First-principles data

Within hybrid DFT (HSE06), BaBiO2Br (P4/mmm) is found to have a calculated least direct gap of 3.03 eV. monoclinic CoCrO₅P (C2/c) (element: Cr) was studied in PBEsol+U+V (U and V by linear response), where its largest moment of an atom by PBEsol+U+V equals 2.62 μB. orthorhombic cobalt manganese sulfide CoMnS₂ (Pmn2₁) was studied in DFT (r2SCAN), where its density equals 3.79 g/cm³, its energy above competing phases equals 8 meV/atom and its cohesive energy equals 4.27 eV/atom. Within r2SCAN+U, monoclinic Ba₃Ni₂O₁₂P₂ (C2/m) is found to have a volume of 13.9 Å³/atom.